crystal	space group	case	theory	remark	result
monoclinic ZrO2	P21/c	Nb on Zr's site next to Si on Zr's site, in its lowest form at each charge	DD-r2SCAN	not checked against measurements	Ω$_{rel}$ for q = -1 with E$_{F}$ at the valence-band maximum 4.3 Å^3; relaxation volume for q = -1, E$_{F}$ at the CBM 4.0 Å^3
beta-gallium oxide	C2/m, #12	pair made of a Ga interstitial and Ga-site Ca, charge-state-specific ground-state geometry	DFT-HSE06	not checked against measurements	defect relaxation volume for q = 0 32.2 Å^3; formation energy sensitivity to equibiaxial tensile strain in the (001) plane for the defect with charge 0, ∂E$_{form}$/∂ε -528 meV/%; strain derivative of the defect formation energy under uniaxial tension along [100], charge state 0 -160 meV/%
alpha-Al2O3	R-3c	Y on Al's site next to Y on Al's site, in its lowest form at each charge	DFT-r2SCAN	not checked against measurements	Ω$_{rel}$ for q = +1 with E$_{F}$ at the valence-band maximum 25.6 Å^3; relaxation volume for q = +1, E$_{F}$ at the CBM 33.5 Å^3
4H-silicon carbide	P6$_{3}$mc, #186	pair made of a vacant Si site and a C-on-Si antisite defect, charge-state-specific ground-state geometry	DD-r2SCAN	the spin is unsure; not checked against measurements	Ω$_{rel}$ for q = -1 with E$_{F}$ at the valence-band maximum -6.8 Å^3; relaxation volume for q = -1, E$_{F}$ at the CBM -7.3 Å^3; strain derivative of the defect formation energy, dE_f/dε, for biaxial tension in the (001) plane, q = -1, E$_{F}$ at the VBM 221 meV/%; lowest slope of formation energy vs. tensile strain among defect orientations, uniaxial stress along [100], charge -1, Fermi level at the valence band maximum 85 meV/%; max ∂E$_{form}$/∂ε for [100] uniaxial stress, tension positive, maximum taken over orientations, charge state q = -1, ε$_{F}$ = VBM 94 meV/%
ferroelectric orthorhombic hafnium oxide	-	pair made of Hf-site Ta and Hf-site Al, charge-state-specific ground-state geometry	DFT-r2SCAN	not checked against measurements	Ω$_{rel}$ for q = +1 with E$_{F}$ at the valence-band maximum -5.9 Å^3; relaxation volume for q = +1, E$_{F}$ at the CBM -4.1 Å^3
wurtzite ZnO	P63mc	N on O's site next to Si on Zn's site, in its lowest form at each charge	DFT-r2SCAN	not checked against measurements	Ω$_{rel}$ for q = +1 with E$_{F}$ at the valence-band maximum -2.8 Å^3; relaxation volume for q = +1, E$_{F}$ at the CBM -1.2 Å^3; strain derivative of the defect formation energy, dE_f/dε, for biaxial tension in the (001) plane, q = +1, E$_{F}$ at the VBM 21 meV/%; lowest slope of formation energy vs. tensile strain among defect orientations, uniaxial stress along [100], charge +1, Fermi level at the valence band maximum 5 meV/%; max ∂E$_{form}$/∂ε for [100] uniaxial stress, tension positive, maximum taken over orientations, charge state q = +1, ε$_{F}$ = VBM 6 meV/%
zinc-blende InP	F-43m	interstitial Cr, in the lowest form on its migration path	DFT-r2SCAN	this method missed its lab check	Ω$_{rel}$ for q = +1 with E$_{F}$ at the valence-band maximum 11.2 Å^3; relaxation volume for q = +1, E$_{F}$ at the CBM 24.9 Å^3
germanium (Ge)	-	pair made of a Ge vacancy and substitutional P, charge-state-specific ground-state geometry	DFT-HSE06	the spin is unsure	Ω$_{rel}$ for q = -1 with E$_{F}$ at the valence-band maximum -20.3 Å^3; relaxation volume for q = -1, E$_{F}$ at the CBM -28.4 Å^3; strain derivative of the defect formation energy, dE_f/dε, for biaxial tension in the (001) plane, q = -1, E$_{F}$ at the VBM 120 meV/%; lowest slope of formation energy vs. tensile strain among defect orientations, uniaxial stress along [110], charge -1, Fermi level at the valence band maximum 17 meV/%; max ∂E$_{form}$/∂ε for [110] uniaxial stress, tension positive, maximum taken over orientations, charge state q = -1, ε$_{F}$ = VBM 100 meV/%
PtAl	P2$_{1}$3, #198	O at a vacancy of Pt near Pt on Al's site	DFT-r2SCAN	-	ΔV$_{rel}$, 216-site supercell 2.6 Å^3; d$_{min}$(defect–Al) 1.83 Å; Bader net charge of the oxygen atom forming the defect -1.74 e
cubic diamond (carbon)	-	vanadium at an interstitial site, in the lowest-energy configuration along its migration path	DFT-HSE06	the same calculation in r2SCAN missed its lab check	Ω$_{rel}$ for q = +1 with E$_{F}$ at the valence-band maximum 17.9 Å^3; relaxation volume for q = +1, E$_{F}$ at the CBM 18.8 Å^3
niobium (Nb)	-	substitutional Hf	DFT-PBEsol	a doubtful electronic state; this method missed its lab check	relaxation volume ΔV$_{rel}$ 3.4 Å^3
gallium arsenide (GaAs)	-	pair made of Ga-site Si and As-site N, charge-state-specific ground-state geometry	DFT-HSE06	-	Ω$_{rel}$ for q = -1 with E$_{F}$ at the valence-band maximum -25.5 Å^3; relaxation volume for q = -1, E$_{F}$ at the CBM -44.4 Å^3; minimum dE_f/dε over defect orientations for biaxial tensile strain in the (001) plane, q = -1, E$_{F}$ at the VBM 106 meV/%; (dE_f/dε_∥)_max over orientations, (001) biaxial strain, tension positive, q = -1, E$_{F}$ = E$_{VBM}$ 185 meV/%; lowest slope of formation energy vs. tensile strain among defect orientations, uniaxial stress along [110], charge -1, Fermi level at the valence band maximum -25 meV/%; max ∂E$_{form}$/∂ε for [110] uniaxial stress, tension positive, maximum taken over orientations, charge state q = -1, ε$_{F}$ = VBM 129 meV/%